DFT results

Within PBEsol, O diffusing along the Rh(111)/TiN(111) CSL interface (Ti termination) (coincidence-site match of 16:13 surface cells, θ = 13.9°, TiN strain -0.4%, -0.4%) (remark: the same calculation in r2SCAN missed its lab check; an idealized interface) is found to have an energy of the substitutional O above the most stable state of O there of 0.68 eV and an energy of the interstitial O above the most stable state of O there of 0.00 eV.